DFT results

| Compound | System | Theory | Δn(450 nm) |
|---|---|---|---|
| tetragonal bismuth oxyiodide | gap: own, wavelength: 450, thickness: 500 | r2SCAN+rVV10 | 0.531 |